Simulation summary

| Crystal | Case | Method | Remark | XPS chemical shift ΔEb of the Ga 2p level relative to its mean in the defect-free film [eV] |
|---|---|---|---|---|
| amorphous InGaZnO4 with a low mass density of 4.75 g cm⁻³ | Ga atom (neighbours O at 1.85, 1.87 and 1.89 Å; H at 1.63 Å; nearest metal Ga at 2.81 Å; 1.63 Å from the defect) at an O vacancy holding one H (charge +1; as H on metal; the missing O was bonded to 1 Ga and 2 Zn; nearest metals Ga at 1.8 Å, Zn at 2.1 Å, Zn at 2.8 Å, In at 3.1 Å and Ga at 3.7 Å) | r2SCAN ΔSCF | not checked against measurements; a learned potential made the glass; without the cell's charged background, about 0.2 eV higher per unit of positive charge | 0.93 |